- monoclinic Tl3Sc2PaS6 (C2/m): r2SCAN+rVV10 mean Bader basin volume (Tl) 30.9 Å³, mean Bader basin volume (Sc) 10.2 Å³, mean Bader basin volume (Pa) 19.6 Å³, mean Bader basin volume (S) 27.6 Å³
- CaYCuAg (F-43m): r2SCAN mean Bader basin volume (Ca) 14.0 Å³, mean Bader basin volume (Y) 17.9 Å³, mean Bader basin volume (Cu) 27.4 Å³, mean Bader basin volume (Ag) 31.2 Å³
- tetragonal Tl3Cu2F7 (I4/mmm): r2SCAN+U mean Bader basin volume (Tl) 27.0 Å³, mean Bader basin volume (Cu) 8.6 Å³, mean Bader basin volume (F) 12.9 Å³
- monoclinic RbAlThSe4 (P21/m): r2SCAN+rVV10 mean Bader basin volume (Rb) 28.9 Å³, mean Bader basin volume (Al) 5.7 Å³, mean Bader basin volume (Th) 22.1 Å³, mean Bader basin volume (Se) 37.6 Å³
- monoclinic Ba2Ti6O13 (C2/m): r2SCAN+U mean Bader basin volume (Ba) 23.7 Å³, mean Bader basin volume (Ti) 7.3 Å³, mean Bader basin volume (O) 13.6 Å³
- tetragonal MgPt4Zn2Ge (P4/mmm): r2SCAN mean Bader basin volume (Mg) 5.1 Å³, mean Bader basin volume (Pt) 19.7 Å³, mean Bader basin volume (Zn) 10.8 Å³, mean Bader basin volume (Ge) 12.0 Å³
- monoclinic La4Ni2Zn3 (P2/m): r2SCAN mean Bader basin volume (La) 24.2 Å³, mean Bader basin volume (Ni) 18.9 Å³, mean Bader basin volume (Zn) 25.3 Å³
- SrLa2SnO6 (R3): r2SCAN mean Bader basin volume (Sr) 16.1 Å³, mean Bader basin volume (La) 19.8 Å³, mean Bader basin volume (Sn) 10.3 Å³, mean Bader basin volume (O) 15.2 Å³
- orthorhombic BaAuScTe3 (Pnma): r2SCAN+rVV10 mean Bader basin volume (Ba) 27.4 Å³, mean Bader basin volume (Au) 23.8 Å³, mean Bader basin volume (Sc) 11.9 Å³, mean Bader basin volume (Te) 39.7 Å³
- ScHf5Zn6 (Immm): r2SCAN mean Bader basin volume (Sc) 11.5 Å³, mean Bader basin volume (Hf) 16.9 Å³, mean Bader basin volume (Zn) 19.4 Å³
- C5H9CdClN2S3 (P-1): r2SCAN+rVV10 mean Bader basin volume (N) 19.4 Å³, mean Bader basin volume (H) 5.9 Å³, mean Bader basin volume (Cd) 15.8 Å³, mean Bader basin volume (C) 11.0 Å³, mean Bader basin volume (S) 26.5 Å³, mean Bader basin volume (Cl) 29.1 Å³
- orthorhombic NaBaNdSi3O9 (P212121): r2SCAN mean Bader basin volume (Na) 8.8 Å³, mean Bader basin volume (Ba) 24.3 Å³, mean Bader basin volume (Nd) 16.7 Å³, mean Bader basin volume (Si) 2.8 Å³, mean Bader basin volume (O) 16.4 Å³
- hexagonal RhAl6Si2 (P-62m): r2SCAN mean Bader basin volume (Rh) 33.6 Å³, mean Bader basin volume (Al) 8.6 Å³, mean Bader basin volume (Si) 28.5 Å³
- Ca2Pt7Al12 (P-6): r2SCAN mean Bader basin volume (Ca) 13.6 Å³, mean Bader basin volume (Pt) 34.7 Å³, mean Bader basin volume (Al) 7.0 Å³
- orthorhombic lanthanum yttrium sulfide (Pnma): r2SCAN+rVV10 mean Bader basin volume (La) 21.5 Å³, mean Bader basin volume (Y) 14.0 Å³, mean Bader basin volume (S) 29.9 Å³
- orthorhombic Y4CN (Imma): r2SCAN mean Bader basin volume (Y) 19.6 Å³, mean Bader basin volume (C) 21.1 Å³, mean Bader basin volume (N) 17.5 Å³
- orthorhombic Zr2CuGe4 (Cmcm): r2SCAN mean Bader basin volume (Zr) 14.4 Å³, mean Bader basin volume (Cu) 12.8 Å³, mean Bader basin volume (Ge) 19.8 Å³
- orthorhombic Gd7LuO12 (I212121): r2SCAN mean Bader basin volume (Gd) 15.3 Å³, mean Bader basin volume (Lu) 12.7 Å³, mean Bader basin volume (O) 15.9 Å³
- CsRuBr6 (F-43m): r2SCAN+rVV10 mean Bader basin volume (Cs) 34.6 Å³, mean Bader basin volume (Ru) 13.6 Å³, mean Bader basin volume (Br) 35.9 Å³
- orthorhombic Li2PtCl6 (Pnnm): r2SCAN mean Bader basin volume (Li) 3.7 Å³, mean Bader basin volume (Pt) 14.3 Å³, mean Bader basin volume (Cl) 28.7 Å³
- ZrRuZn11 (C2/m): r2SCAN mean Bader basin volume (Zr) 16.4 Å³, mean Bader basin volume (Ru) 18.0 Å³, mean Bader basin volume (Zn) 14.3 Å³
- trigonal Pu2PON (P3m1): r2SCAN mean Bader basin volume (Pu) 17.5 Å³, mean Bader basin volume (P) 24.1 Å³, mean Bader basin volume (O) 11.4 Å³, mean Bader basin volume (N) 13.5 Å³
- hexagonal C9H21O4P (P63): r2SCAN+rVV10 mean Bader basin volume (C) 8.9 Å³, mean Bader basin volume (H) 5.8 Å³, mean Bader basin volume (P) 5.0 Å³, mean Bader basin volume (O) 16.3 Å³
- La8Te (P-62m): r2SCAN mean Bader basin volume (La) 36.8 Å³, mean Bader basin volume (Te) 38.2 Å³
- tetragonal Y4Ru3Pd (P4/mmm): r2SCAN mean Bader basin volume (Y) 14.6 Å³, mean Bader basin volume (Ru) 25.5 Å³, mean Bader basin volume (Pd) 24.4 Å³
- hexagonal Mg3Ir (P63cm): r2SCAN mean Bader basin volume (Mg) 6.9 Å³, mean Bader basin volume (Ir) 52.3 Å³
- rhombohedral Ba2NBr (R-3m): r2SCAN+rVV10 mean Bader basin volume (Ba) 27.6 Å³, mean Bader basin volume (N) 21.7 Å³, mean Bader basin volume (Br) 38.1 Å³
- monoclinic SrCaBr4 (P2/m): r2SCAN+rVV10 mean Bader basin volume (Sr) 19.4 Å³, mean Bader basin volume (Ca) 14.0 Å³, mean Bader basin volume (Br) 42.1 Å³
- monoclinic La3Pt4Au2 (C2/m): r2SCAN mean Bader basin volume (La) 20.6 Å³, mean Bader basin volume (Pt) 24.6 Å³, mean Bader basin volume (Au) 24.2 Å³
- orthorhombic BaLaCuSe3 (Cmcm): r2SCAN+rVV10 mean Bader basin volume (Ba) 27.3 Å³, mean Bader basin volume (La) 21.3 Å³, mean Bader basin volume (Cu) 15.4 Å³, mean Bader basin volume (Se) 33.8 Å³
- monoclinic BaAgScTe3 (P21/m): r2SCAN+rVV10 mean Bader basin volume (Ag) 20.9 Å³, mean Bader basin volume (Ba) 28.2 Å³, mean Bader basin volume (Sc) 12.0 Å³, mean Bader basin volume (Te) 41.7 Å³
- orthorhombic LaEuPt2 (Amm2): r2SCAN mean Bader basin volume (La) 21.9 Å³, mean Bader basin volume (Eu) 19.4 Å³, mean Bader basin volume (Pt) 28.9 Å³